Calculated properties

When a Ga atom (neighbours O at 1.83, 1.88, 2.03 and 2.14 Å; nearest metal In at 3.02 Å; 1.83 Å from the defect) at an O vacancy (charge +1; the missing O was bonded to 2 In and 1 Ga; nearest metals Ga at 1.8 Å, In at 2.0 Å, In at 2.9 Å, In at 3.3 Å and Zn at 3.3 Å) in amorphous indium gallium zinc oxide with an atomic ratio of In:Ga:Zn = 3:1:1 is calculated with LAK on r2SCAN geometries (remark: not checked against measurements; a learned potential made the glass; the isotropic part lacks core polarization; this form is never the stable one in HSE06), the ⁶⁹Ga isotropic hyperfine coupling constant is 1040 MHz, the principal value of A(⁶⁹Ga) with the smallest magnitude is 997 MHz, the intermediate-magnitude ⁶⁹Ga A-tensor principal component is 1002 MHz and the ⁶⁹Ga hyperfine coupling A$_{zz}$ (largest-magnitude principal value) is 1121 MHz.

When the removal of one surface atom as In(g) on InP(110) (initially clean) + 8.2 HF(ads) per nm² (1.47 nm² supercell) is calculated with rev-vdW-DF2//r2SCAN+rVV10 (remark: not checked against measurements; a rebuilt layer, which a real surface needn't reach; an upper bound), the energy required for removal at the least strongly held site found, any ligands being taken from the surface is 4.25 eV.

We ran HSE06 on r2SCAN geometries on 3C-SiC (F-43m) with B on 6.25% of the C sites (3.0×10²¹ cm⁻³) (periodic array of neutral dopants, at the undoped r2SCAN lattice, no spin-orbit coupling) (remark: this method missed its lab check) and found that its computed Δ(E$_{C}$ − E$_{V}$) on doping for the host-like band edges is -0.437 eV.

When the aqueous conversion of [BiF(OH)(H2O)3]⁺ (distorted square pyramidal, singlet) to [BiF(OH)(H2O)2]⁺ (seesaw, singlet) (balanced by liquid water) is calculated with PBE0-D3(BJ)/SMD//B3LYP-D4 with no outer waters (remark: not checked against measurements), the standard Gibbs energy difference (products − reactants) at 25 °C is 2.0 kJ/mol.

When Al/Sc co-doped o-HfO$_{2}$ (nonpolar Pbcn, 6.25 cation% Al, 6.25 cation% Sc, 3.12% of O sites vacant for charge compensation) (fully relaxed, single Hf$_{28}$Al$_{2}$Sc$_{2}$O$_{62}$ SQS) is calculated with HSE06 on r2SCAN+rVV10 geometries (remark: not checked against measurements), the shift of the highest occupied level from its position in the polar Pca2_1 phase, using anion alignment is -0.41 eV and the lowest unoccupied level relative to that of the polar Pca21 phase, aligned at the anions is -0.40 eV.

We ran B2GP-PLYP-D3(BJ)//ωB97X-D3(BJ) on the gas-phase dissociative electron attachment e⁻ + GeH2(iBu) → GeH2⁻ + iBu (remark: not checked against measurements) and found that its thermochemical threshold at 0 K is 1.07 eV.

When Rh$_{2}$LaGe$_{2}$ [I4/mmm, No. 139] (crystal structure from r2SCAN) is calculated with HSE06 + Boltzmann transport with a constant mean free path (remark: the same calculation in r2SCAN missed its lab check; a component's sign depends on the scattering that is assumed; so anisotropic that a polycrystal's value can lie far from the mean), the ordinary low-field Hall coefficient R$_{H}$ for B ∥ a at 295 K (negative for electrons) is 4.18 ×10⁻¹⁰ m³/C, the ordinary weak-field Hall coefficient at 295 K with the field along the c axis (negative for electron-like carriers) is -2.37 ×10⁻¹⁰ m³/C and the direction-averaged ordinary low-field Hall coefficient R$_{H}$ at 295 K (negative for electrons) is 2.00 ×10⁻¹⁰ m³/C.

When CCHCHCO* → CCHCHC* + O* on Rh(111) is calculated with optB88-vdW//rev-vdW-DF2 (remark: the same calculation in rev-vdW-DF2 missed its lab check), the forward activation barrier from the adsorbed reactant is 1.67 eV.

We ran r2SCAN+rVV10 with HSE06 band edges + a hydrogenic model with r2SCAN's band mass on a boron interstitial defect in AlIn$_{3}$As$_{4}$ [P$\bar{4}$3m, No. 215] (atomically ordered alloy) (remark: a lower state may be missing; spin-orbit coupling matters here, and is left out) and found that its (0/+) donor level above the valence band is 1.03 eV and its (0/+) donor level below the conduction band is 0.00 eV.

When the N atom at the [1$\bar{2}$10]-axis symmetric tilt grain boundary on the (10$\bar{1}$1) plane of hcp Ru (A = 0.66 nm² per solute) is calculated with RPBE (remark: the same calculation in r2SCAN missed its lab check), the segregation energy at the most stable site, relative to an interstitial site in bulk Ru (negative = favorable segregation) is -0.63 eV.

When AlHfAu$_{2}$ [Fm$\bar{3}$m, No. 225] (crystal structure from r2SCAN) is calculated with r2SCAN + spin-orbit coupling (remark: the lattice has imaginary phonons at 295 K in one or more functionals), the ρ₀λ product (constant mean free path approximation) is 13.7 ×10⁻¹⁶ Ω m².

We ran DFT-PBEsol on a TiO$_{2}$/HfO$_{2}$ superlattice (rutile phase, (110) stacking) (1 and 3 cation planes in turn, stress-free, space group Pm, the ideal rutile cell's axes a ≤ b, single domain at 0 K and fixed strain) (remark: the same calculation in r2SCAN+rVV10 missed its lab check; the cell is polar, so this may be a frozen ferroelectric's response; undoped rutile TiO2 comes out much too soft) and found that its static relative permittivity ε$_{r}$ (lowest principal value) is 29.5, its principal static dielectric constant ε$_{2}$ (ε$_{1}$ ≤ ε$_{2}$ ≤ ε$_{3}$) is 32.2 and its largest principal component of the total (electronic + ionic) static dielectric tensor is 32.3.

We ran ωB97X-D3(BJ) on gaseous ZnMePh⁺ (doublet, cation of: methyl(phenyl)zinc) and found that its length of the shortest bond between central Zn and ligand C is 1.923 angstrom, its longest centre–ligand distance r$_{max}$(Zn–C) is 2.032 angstrom and its angle C-Zn-C is 179 deg.

When gaseous Pt(CO)2(NCMe) (name: (acetonitrile)dicarbonylplatinum) is calculated with PBE0-D3(BJ)//ωB97X-D3(BJ) (remark: not checked against measurements), the vertical IP is 8.14 eV, the adiabatic ionization potential is 7.22 eV, the adiabatic electron affinity (optimised anion fragmented but still loosely held together) is 1.10 eV and the E(neutral) − E(anion) at the optimised anion geometry (weakly bound fragments) is 1.58 eV.

When *SiClI → *SiI + *Cl on CoSi$_{2}$(111) (Si-terminated) is calculated with harmonic transition-state theory on RPBE//rev-vdW-DF2, the log10 of the rate constant of the forward reaction in s⁻¹ at 200 °C is 5.5, the log10 of the rate constant of the forward reaction in s⁻¹ at 300 °C is 6.8, the log10 of the rate constant of the forward reaction in s⁻¹ at 400 °C is 7.7 and the log10 k$_{b}$ (s⁻¹ per site, unit coverages) at 300 °C is 6.0.

We ran transition-state theory on r2SCAN+rVV10 on the reaction [C5H4N]* + Hf(MeCp)2Me(OMe) → Me* + [C5H4N]Hf(MeCp)2(OMe)* (Hf(MeCp)2Me(OMe) = methoxo(methyl)bis(methylcyclopentadienyl)hafnium) at a full inhibitor layer of pyridine (bound by pyridine → C5H4N* + ½ H2; 4.7 per nm²), less one molecule per cell, on clean (111) facet of Cu (surface cell area 1.48 nm², p = 10 Pa) (remark: not checked against measurements; from a constrained structure, not a true saddle; the final products' energy is unknown; with estimated vibrations) and found that its log10 of the site-normalised net rate (s⁻¹) at 150 °C, parallel reactions not considered is -24.2, its log10 of the site-normalised net rate (s⁻¹) at 250 °C, parallel reactions not considered is -20.0 and its log10 of the site-normalised net rate (s⁻¹) at 350 °C, parallel reactions not considered is -17.1.